Simulation summary

HSE06 on r2SCAN geometries gives a Ga atom (bonded to 4 O; 2.56 Å from the defect) at interstitial H (charge -1; as H on metal; nearest metals Zn at 1.6 Å, Zn at 1.8 Å, Ga at 2.6 Å, Zn at 2.7 Å and In at 3.2 Å) in amorphous InGaZnO4 (remark: such values missed their lab check; a learned potential made the glass; usually not the lowest form at this charge) a ⁷¹Ga quadrupolar coupling constant C_Q of 12.8 MHz. HSE06 on r2SCAN geometries predicts that a Ga atom (bonded to 4 O; 2.85 Å from the defect) at an O vacancy holding two H (charge +2; as one H on metal and a hydroxyl; the missing O was bonded to 4 Ga; nearest metals Ga at 1.8 Å, Ga at 2.1 Å, Ga at 2.2 Å, Ga at 2.4 Å and Ga at 3.3 Å) in amorphous Ga2O3 (remark: such values missed their lab check; a learned potential made the glass) has a ⁷¹Ga quadrupolar coupling constant C_Q of 12.9 MHz.